DFT results

BLYP run on MgIr2CoC (space group P4/mmm, tetragonal) (remark: doubtful) finished: net spin moment = 0.2 Bohr magnetons per atom
DFT-r2SCAN run on Sr2OTe (space group P4/nmm, tetragonal) finished: average volume per atom = 27 Å³/atom
DFT-HSE06 run on CaMnO2 (space group P4/mmm, tetragonal), 1 + 1 superlattice (remark: not the ground state) finished: theoretical energy band gap = 2.1 eV
DFT-r2SCAN run on Cs3Rb3TeSe5 (space group P31m), 1 + 1 superlattice finished: average volume per atom = 44 Å³/atom
DFT-PBEsol run on CoPdMnNi (space group P3m1, trigonal), 3 + 3 superlattice (remark: doubtful) finished: DOS within ~0.4 eV of EF = 1.435 states/eV per atom, spin polarization near the Fermi level = -20.64 %, maximum atom-resolved spin moment = 1.790 Bohr magnetons
DFT-HSE06 run on Hf3Ti3Te4Se2 (space group R32, rhombohedral), 1 + 1 superlattice finished: theoretical energy band gap = 0.0 eV
MS2 run on BaPbTi2O6 (space group P4mm, tetragonal), 1 + 1 superlattice (remark: doubtful) finished: average volume per atom = 12 Å³/atom
evGW0@r2SCAN run on LaYAl2O6 (space group P4/mmm, tetragonal), 2 + 2 superlattice finished: R at 589 nm = 10.94 %, RI at 589 nm = 1.988, extinction coefficient κ (λ = 589 nm) = 0.000
DFT-r2SCAN run on Rh8CuNi (space group P4/mmm, tetragonal), 1 + 1 superlattice finished: formation enthalpy = 0.0 eV atom⁻¹
DFT-r2SCAN run on Y4Zn2MgAl (space group P4/mmm, tetragonal), 2 + 2 superlattice finished: ρ = 4.635 g/cm^3, avg. NN distance rNN = 3.112 Å, lattice parameter a = 3.584 Å, lattice parameter c = 29.98 Å, mean Al–neighbor distance (8 nearest neighbors) = 3.133 Å, mean Mg–neighbor distance (8 nearest neighbors) = 3.338 Å
DFT-PBEsol run on FeReAu2Ga4 (space group Pmm2, orthorhombic), 1 + 1 superlattice finished: formation enthalpy = 0.0 eV atom⁻¹
DFT-r2SCAN run on CeSeCl (space group P4/nmm) finished: net spin moment = 0.3 Bohr magnetons per atom
PET-MAD-S 1.6 (machine-learned potential) run on Ca2AgMg (space group P21/m, monoclinic) finished: B0 = 30 GPa
rSCAN run on VCuAl (space group P4/nmm, tetragonal) finished: DOS within ~0.4 eV of EF = 0.534 states/eV per atom
GAM run on NaLiPbGeCl6 (space group R3, rhombohedral) finished: average volume per atom = 29 Å³/atom
GW (G₀W₀@PBEsol) run on Sn2Ge2SSe3 (space group Pm), 2 + 2 superlattice finished: theoretical energy band gap = 0.8 eV